Calculations on wurtzite-type GaN with boron substituted on 4.17% of the cation sites ((0001) epitaxial film, +1% biaxial strain, alloy modeled by one Ga46B2N48 SQS) with DFT (LDA) (remark: not checked against measurements) yield a √(C33^D/ρ) of 8.13 km/s.
With DFT-PBEsol, we obtain for wurtzite-type Al0.83Sc0.17N with indium substituted on 4.17% of the cation sites (zero pressure, one Al38Sc8In2N48 SQS) a √(C33^D/ρ) of 9.24 km/s.
With DFT-HSE06, we obtain for wurtzite-type GaN with boron substituted on 16.7% of the cation sites (zero pressure, one Ga40B8N48 SQS) (remark: not checked against measurements) a √(C33^D/ρ) of 8.28 km/s.
Calculations on wurtzite GaN alloyed with Li and Si at 12.5% and 25% of the cation sites, respectively (zero pressure, one Ga30Si12Li6N48 SQS) with DFT-r2SCAN (remark: not checked against measurements) yield a √(C33^D/ρ) of 8.61 km/s.
Calculations on wurtzite AlN alloyed with Mg and Zr at 8.33% and 8.33% of the cation sites, respectively ((0001) epitaxial film, +3% biaxial strain, alloy modeled by one Al40Mg4Zr4N48 SQS) with DFT-PBEsol (remark: not checked against measurements) yield a √(C33^D/ρ) of 8.79 km/s.
Calculations on wurtzite AlN alloyed with Zn and Ta at 25% and 12.5% of the cation sites, respectively (zero pressure, one Al30Zn12Ta6N48 SQS) with r²SCAN+rVV10 yield a √(C33^D/ρ) of 7.74 km/s.
Calculations on wurtzite-type AlN with yttrium substituted on 16.7% of the cation sites ((0001) epitaxial film, -1% biaxial strain, alloy modeled by one Al40Y8N48 SQS) with r²SCAN+rVV10 (remark: not checked against measurements) yield a √(C33^D/ρ) of 9.42 km/s.
Calculations on O-substituted wurtzite AlN (anion-site fraction 6.25%) with compensating cation vacancies (cation-site fraction 2.08%) (supercell of Al47N45O3, σij = 0 for all components) with DFT-HSE06 yield a √(C33^D/ρ) of 10.93 km/s.
Calculations on wurtzite AlN alloyed with Sr and Hf at 4.17% and 4.17% of the cation sites, respectively (zero pressure, one Al44Sr2Hf2N48 SQS) with DFT-PBEsol yield a √(C33^D/ρ) of 9.39 km/s.
Calculations on wurtzite-type Al0.67Sc0.33N with gadolinium substituted on 12.5% of the cation sites (zero pressure, one Al26Sc16Gd6N48 SQS) with DFT (LDA) yield a √(C33^D/ρ) of 7.38 km/s.
Calculations on wurtzite AlN alloyed with Ca and Ti at 16.7% and 16.7% of the cation sites, respectively ((0001) epitaxial film, -3% biaxial strain, alloy modeled by one Al32Ca8Ti8N48 SQS) with DFT (LDA) (remark: not checked against measurements) yield a √(C33^D/ρ) of 9.37 km/s.
With DFT (LDA), we obtain for wurtzite AlN alloyed with Ca and Sn at 4.17% and 4.17% of the cation sites, respectively (zero pressure, one Al44Ca2Sn2N48 SQS) a √(C33^D/ρ) of 10.16 km/s.
Calculations on wurtzite GaN with Mg on 16.7% of the cation sites and Si on 16.7% of the cation sites ((0001) film at +2% biaxial strain, one quasi-random Ga32Mg8Si8N48 cell) with r²SCAN+rVV10 (remark: not checked against measurements) yield a √(C33^D/ρ) of 8.16 km/s.
Calculations on wurtzite Al0.67Sc0.33N co-doped with Si on 4.17% of cation sites and C on 4.17% of anion sites (zero pressure, one Al30Sc16Si2C2N46 SQS) with r²SCAN+rVV10 yield a √(C33^D/ρ) of 8.93 km/s.
Calculations on wurtzite Al0.75Sc0.25N with B on 12.5% of the cation sites (stress-free, one quasi-random Al30Sc12B6N48 cell) with DFT (LDA) yield a √(C33^D/ρ) of 9.06 km/s.
Calculations on wurtzite AlN co-doped with Be on 8.33% of cation sites and O on 8.33% of anion sites (zero pressure, one Al44Be4N44O4 SQS) with DFT-r2SCAN yield a √(C33^D/ρ) of 11.19 km/s.
With DFT-PBEsol, we obtain for wurtzite-type Ga0.75Sc0.25N with gadolinium substituted on 8.33% of the cation sites (zero pressure, one Ga32Sc12Gd4N48 SQS) (remark: not checked against measurements) a √(C33^D/ρ) of 6.53 km/s.
With DFT-r2SCAN, we obtain for wurtzite-type Al0.67Sc0.33N with boron substituted on 8.33% of the cation sites ((0001) epitaxial film, +1% biaxial strain, alloy modeled by one Al28Sc16B4N48 SQS) (remark: not checked against measurements) a √(C33^D/ρ) of 8.11 km/s.
Calculations on wurtzite GaN with Gd on 16.7% of the cation sites ((0001) film at +3% biaxial strain, one quasi-random Ga40Gd8N48 cell) with DFT (LDA) (remark: not checked against measurements) yield a √(C33^D/ρ) of 6.55 km/s.
Calculations on wurtzite-type GaN with indium substituted on 50% of the cation sites (zero pressure, one Ga24In24N48 SQS) with DFT (LDA) (remark: not checked against measurements) yield a √(C33^D/ρ) of 6.79 km/s.
With DFT-HSE06, we obtain for wurtzite GaN alloyed with Mg and Zr at 25% and 25% of the cation sites, respectively (zero pressure, one Ga24Mg12Zr12N48 SQS) (remark: not checked against measurements) a √(C33^D/ρ) of 6.62 km/s.
With DFT-r2SCAN, we obtain for wurtzite GaN with In on 33.3% of the cation sites (stress-free, one quasi-random Ga32In16N48 cell) (remark: not checked against measurements) a √(C33^D/ρ) of 7.16 km/s.
Calculations on wurtzite-type Al0.67Sc0.33N with boron substituted on 16.7% of the cation sites ((0001) epitaxial film, -1% biaxial strain, alloy modeled by one Al24Sc16B8N48 SQS) with r²SCAN+rVV10 (remark: not checked against measurements) yield a √(C33^D/ρ) of 8.71 km/s.
Calculations on wurtzite AlN alloyed with Mg and Mo at 25% and 8.33% of the cation sites, respectively (zero pressure, one Al32Mg12Mo4N48 SQS) with DFT-HSE06 yield a √(C33^D/ρ) of 9.02 km/s.
Calculations on wurtzite-type AlN with gadolinium substituted on 33.3% of the cation sites ((0001) epitaxial film, +2% biaxial strain, alloy modeled by one Al32Gd16N48 SQS) with r²SCAN+rVV10 (remark: not checked against measurements) yield a √(C33^D/ρ) of 6.87 km/s.
With DFT-HSE06, we obtain for wurtzite AlN with Zn on 12.5% of the cation sites and Hf on 12.5% of the cation sites (stress-free, one quasi-random Al36Zn6Hf6N48 cell) a √(C33^D/ρ) of 7.98 km/s.
Calculations on wurtzite AlN with B on 4.17% of the cation sites ((0001) film at +2% biaxial strain, one quasi-random Al46B2N48 cell) with DFT-r2SCAN (remark: not checked against measurements) yield a √(C33^D/ρ) of 10.81 km/s.
With DFT (LDA), we obtain for wurtzite-type AlN with boron substituted on 2.08% of the cation sites (zero pressure, one Al47BN48 SQS) a √(C33^D/ρ) of 11.02 km/s.
Calculations on wurtzite Al0.75Sc0.25N co-doped with Hf on 8.33% of cation sites and C on 8.33% of anion sites (zero pressure, one Al32Sc12Hf4C4N44 SQS) with DFT (LDA) yield a √(C33^D/ρ) of 7.92 km/s.
Calculations on wurtzite AlN with Zn on 16.7% of the cation sites and Zr on 16.7% of the cation sites ((0001) film at +3% biaxial strain, one quasi-random Al32Zn8Zr8N48 cell) with r²SCAN+rVV10 (remark: not checked against measurements) yield a √(C33^D/ρ) of 8.04 km/s.
With r²SCAN+rVV10, we obtain for wurtzite-type BeO with zinc substituted on 8.33% of the cation sites (zero pressure, one Be44Zn4O48 SQS) (remark: not checked against measurements) a √(C33^D/ρ) of 11.52 km/s.
With DFT (LDA), we obtain for wurtzite GaN with In on 41.7% of the cation sites (stress-free, one quasi-random Ga28In20N48 cell) (remark: not checked against measurements) a √(C33^D/ρ) of 7.00 km/s.